Calculated properties

When alpha-ThSi2-type LaSi2 (I41/amd) is calculated with PBEsol, the density is 5.145 g/cm³, the mean distance to the nearest neighbour is 2.621 Å, the lattice constant a is 4.238 Å, the lattice constant c is 14.02 Å and the mean distance from the La site to its 12 nearest neighbours is 3.196 Å. As measured, it has a density of 5 g/cm³ (tetragonal, ThSi2 type) and a = 4.31 Å.

We ran r2SCAN on hafnium titanium carbide (HfTiC) (R3m) and found that its lattice constant a is 6.350 Å, its lattice constant c is 15.43 Å, its density is 8.818 g/cm³ and its mean distance to the nearest neighbour is 2.163 Å.

When Pb₂Zn₂SeTe₃ (P4̄m2) is calculated with HSE06, the calculated smallest direct gap is 1.423 eV and the hole mass (harmonic mean over directions) is 0.430 m_e.

We ran LDA on In₃BN₂As₂ (Pmm2) and found that its density of states within about 0.2 eV of the Fermi level is 0.418 states/eV per atom.